- PdAsP in Cc, No. 9: GGA-PBE (remark: doubtful: it includes the strain energy of another functional's geometry) energy of mixing from PdAs2 and PdP2 in the C2/c structure 20.43 meV/atom